Simulation summary

compound	space group	method	remark	result
ScAlSe3	Ama2	r²SCAN + spin-orbit coupling	-	r2SCAN band gap with spin-orbit coupling 1.77 eV
C17H15NO5	P-1	HSE06 hybrid DFT	-	calculated direct band gap 3.44 eV; calculated E_g (with SOC) 3.44 eV
Cu3MgCr4O12	Im-3	r²SCAN+U	-	nearest-neighbour Cu–O distance 1.87 Å; nearest-neighbour Cr–O distance 1.93 Å; nearest-neighbour Mg–O distance 2.53 Å
LaFe2GeP	I4mm	r2SCAN meta-GGA	-	⟨q_Bader⟩(La) 1.51 e; ⟨q_Bader⟩(Fe) 0.26 e; ⟨q_Bader⟩(Ge) -0.84 e; ⟨q_Bader⟩(P) -1.18 e
SrNiTiS3	P21/m	r2SCAN meta-GGA	-	size of the Ni NMR quadrupolar coupling C_Q 6.71 MHz; max. NQR freq. (Ni) 3.67 MHz; EFG tensor eigenvalue V_zz for Ti -3.51 ×10²¹ V/m²; Ti-site field-gradient asymmetry parameter 0.56; size of the Ti NMR quadrupolar coupling C_Q 20.9 MHz; max. NQR freq. (Ti) 4.34 MHz
Ag(BF4)2	C2/m	r²SCAN+rVV10	-	electron effective mass 12.00 m0
La4Ir2Au	R-3m	r²SCAN+rVV10	-	DOS at E_F with SOC 0.80 per eV per atom
SrCoNi2	R-3m	r2SCAN meta-GGA	-	stiffness matrix element C11 179 GPa; stiffness matrix element C12 50.9 GPa; stiffness matrix element C13 25.6 GPa; stiffness matrix element C33 117 GPa; stiffness matrix element C44 13.7 GPa; stiffness matrix element C14 7.0 GPa
VGe2	I4/mmm	r2SCAN meta-GGA	-	EFG tensor eigenvalue V_zz for V 0.26 ×10²¹ V/m²; V-site field-gradient asymmetry parameter 0.00; size of the V NMR quadrupolar coupling C_Q 0.326 MHz; max. NQR freq. (V) 0.070 MHz; EFG tensor eigenvalue V_zz for Ge 0.48 ×10²¹ V/m²; Ge-site field-gradient asymmetry parameter 0.00
La3RhPd	P21/c	r2SCAN meta-GGA	-	orbital-resolved DOS at E_F for La 5d (eV⁻¹ per La atom) 0.99; orbital-resolved DOS at E_F for La 4f (eV⁻¹ per La atom) 0.083; orbital-resolved DOS at E_F for Rh 4d (eV⁻¹ per Rh atom) 0.21; orbital-resolved DOS at E_F for Pd 4d (eV⁻¹ per Pd atom) 0.099
Ni7P3	R-3	r2SCAN meta-GGA	-	real part of the dielectric constant at a wavelength of 633 nm -3.4; Im(ε) at 633 nm 16
CaPt3P	I4mm	r2SCAN meta-GGA	-	real part of the dielectric constant at a wavelength of 633 nm -2.9; Im(ε) at 633 nm 21
Ti3WAl2	P4/mmm	r2SCAN meta-GGA	-	average volume per atom 16.1 Å^3/atom
Y2CoNi3P4	P-4m2	r2SCAN meta-GGA	metallic, and in good metals electrons carry most of the heat	K/G 1.97; longitudinal speed of sound 6.37 km/s; transverse sound velocity 3.51 km/s; mean acoustic wave velocity 3.91 km/s; T_D 481 K; minimum lattice contribution to the thermal conductivity 1.3 W/(m K)
Ca8InN4	I4/m	r2SCAN meta-GGA	-	orbital-resolved DOS at E_F for Ca 3d (eV⁻¹ per Ca atom) 0.14; orbital-resolved DOS at E_F for In 5s (eV⁻¹ per In atom) 0.024; orbital-resolved DOS at E_F for In 5p (eV⁻¹ per In atom) 1.10; orbital-resolved DOS at E_F for N 2p (eV⁻¹ per N atom) 0.055
Rb2CaMgSb2	P-4m2	r²SCAN+rVV10	-	E_hull 6 meV/atom; crystal binding energy relative to isolated atoms 2.74 eV atom⁻¹; volumetric mass density 3.61 g cm⁻³; heat of formation with spin-orbit effects included -0.857 eV atom⁻¹
AgBSe2	Cm	r²SCAN+rVV10	-	formation energy from the elements -0.05 eV atom⁻¹
Ba6Bi3Sb	P21/c	r2SCAN meta-GGA	-	r²SCAN energy gap without spin-orbit interaction 0.92 eV
Y3Pt2Zn3	P-62m	r2SCAN meta-GGA	-	real part of the dielectric constant at a wavelength of 633 nm -7.4; Im(ε) at 633 nm 14
Cs2LiCrI6	P-3m1	r²SCAN+U+rVV10	-	size of the Li NMR quadrupolar coupling C_Q 0.016 MHz; max. NQR freq. (Li) 0.008 MHz; EFG tensor eigenvalue V_zz for Cr 0.048 ×10²¹ V/m²; Cr-site field-gradient asymmetry parameter 0.57; size of the Cr NMR quadrupolar coupling C_Q 0.173 MHz; max. NQR freq. (Cr) 0.091 MHz
Ta2NiPt9	P4/mmm	r2SCAN meta-GGA	-	nearest-neighbour Ta–Pt distance 2.69 Å; nearest-neighbour Pt–Pt distance 2.77 Å; nearest-neighbour Ni–Pt distance 2.79 Å
Na2USnCl8	P2/m	HSE06 hybrid DFT	-	highest U on-site moment magnitude within atom-centered spheres 1.87 μB
RbZnIBr2	P21/m	r²SCAN+rVV10	-	4p orbital population per Rb atom (occupied states) 6.0; rubidium 4p band centre (filled states only, valence band top at zero) -9.34 eV; 3d orbital population per Zn atom (occupied states) 10; zinc 3d band centre (filled states only, valence band top at zero) -5.54 eV; 5p orbital population per I atom (occupied states) 5.6; iodine 5p band centre (filled states only, valence band top at zero) -0.77 eV
Cs6Po2O	P-3m1	r²SCAN+rVV10	-	electron effective mass 0.33 m0